Simulation summary

With HSE03, we obtain for Ti2TaSi6 (C222) a density of states within about 0.2 eV of the Fermi level of 0.247 states/eV per atom.
Calculations on HfZr3Co4Zn2 (C2) with r2SCAN yield a density of 8.781 g/cm³, a mean distance to the nearest neighbour of 2.458 Å, a lattice constant a of 6.586 Å, a lattice constant b of 7.359 Å, a lattice constant c of 6.583 Å and a β of the conventional cell of 104.0 °.
Calculations on the (110) surface of Ba4P2O (Cmce) (9.7 Å film) with HSE06 yield an electron affinity of 1.33 eV.
Calculations on Ru substituting for Mg in MgC2 (P42/mnm) (6.25% Ru) with HSE06 yield a computed widest gap near the Fermi level of 2.893 eV and a computed gap between filled and empty levels of 2.893 eV.
With r2SCAN, we obtain for a B-for-Al substitution (B_Al) (site 2 of 3) in ordered In₀.₂₅Al₀.₇₅P (Pm) (1/12 substitution) a substitution energy of 1.83 eV.
Calculations on LuCu₂Si₂ (I4/mmm) with r2SCAN yield a lattice constant a of 3.885 Å and a lattice constant c of 9.947 Å. Measurements on it find a = 3.907, c = 9.995 Å (ThCr2Si2 type, powder, 300 K, X-ray diffraction).
With PBEsol, we obtain for a slab model of the (100) surface of YMn₂GeSi (approximately 8 Å thick, with Cr on the outermost Mn sites) a mean distance to the nearest neighbour of 2.474 Å, a height between the outermost atoms of 6.064 Å and a distance from a replaced site to the nearest atom of the rest of the film of 2.366 Å.
Calculations on Mg5La4Y (P4/mmm) with PBEsol yield a lowest optical phonon at the zone centre (negative if imaginary) of 48.87 cm⁻¹.
Calculations on a neutral Sc interstitial (Scᵢ) in Sc₂BiSbTe₆ (Cm) (30 atoms/cell) with rVV10 (remark: doubtful: the moment doesn't fit the electron count, so bands are partly filled on this k-mesh) yield a net spin moment of the cell of 0.839 μB and a largest spin moment on one atom of 0.063 μB.
Calculations on a (100)-oriented surface of tetragonal Ba₂CaReO₆ (11.8 Å thick) with HSE06 yield a work function of 2.70 eV.
Calculations on a P-for-C substitution (P_C) in cubic Rb₂HgC₄N₄ (1/16 substitution) with r2SCAN yield a computed widest gap near the Fermi level of 2.769 eV and a computed gap between filled and empty levels of 1.128 eV.
With LDA, we obtain for Mo₃VSe₈ (Imm2) a density of states within about 0.4 eV of the Fermi level of 0.382 states/eV per atom.